Computed values

Q: What does HSE06+D3(BJ) give for Sn4TeS7 (Fmm2)?
A: The volume is 26.1 Å³/atom.

Q: What does DFT-r2SCAN give for La2Au2Ga (P4/mbm)?
A: The volume is 25.8 Å³/atom.

Q: What does DFT-r2SCAN give for tetragonal Zr4CuNi intermetallic (I422)?
A: The volume is 18.6 Å³/atom.

Task: estimate the r2SCAN+rVV10 result for orthorhombic chromium antimony trisulfide (CrSbS3) (Pnma).
Answer: volume 20.3 Å³/atom